{"formula": "Sc4Rh2NiGa", "sg": "R-3m", "xc": "HSE06 hybrid DFT", "calculated bandgap energy [eV]": 0.00}
{"formula": "Ni6In2C(111)", "sg": "Fm-3m", "case": "film thickness 17.3 Å", "xc": "HSE06 hybrid DFT", "calculated bandgap energy [eV]": 0.00}
{"formula": "IrPt", "case": "(001) film, about 8 Å thick", "xc": "DFT (PBEsol)", "calculated bandgap energy [eV]": 0.00}
{"formula": "NiCu2Zn3(10-10)", "sg": "P-3m1", "case": "film thickness 3.5 Å", "xc": "DFT (PBEsol)", "calculated bandgap energy [eV]": 0.00}
{"formula": "HMgOF", "sg": "Pmn21", "xc": "DD-r²SCANH", "calculated bandgap energy [eV]": 9.95}
{"formula": "PbSnSSe", "sg": "Cm", "case": "(010) surface, 4.2 Å film", "xc": "HSE06 hybrid DFT", "calculated bandgap energy [eV]": 1.86}
{"formula": "BeZnS2", "sg": "Pmc21", "case": "(010) surface, 6.3 Å film", "xc": "HSE06 hybrid DFT", "calculated bandgap energy [eV]": 4.30}
{"formula": "BaSrPdAl(11-20)", "sg": "R3m", "case": "film thickness 4.4 Å", "xc": "HSE06 hybrid DFT", "calculated bandgap energy [eV]": 0.00}
{"formula": "Hf3Zr2TiAg6", "sg": "Cmm2", "xc": "DFT (PBEsol)", "calculated bandgap energy [eV]": 0.00}
{"formula": "RuNi5(001)", "sg": "Pmmn", "case": "film thickness 10.0 Å", "xc": "HISS", "calculated bandgap energy [eV]": 0.00}
{"formula": "InGaSSe", "sg": "Pmn21", "case": "(100) surface, 5.8 Å film", "xc": "HSE06+D3(BJ)", "calculated bandgap energy [eV]": 1.27}
{"formula": "In2AlSb3(100)", "sg": "Pmmn", "case": "film thickness 12.5 Å", "xc": "HSE06 hybrid DFT", "calculated bandgap energy [eV]": 0.00}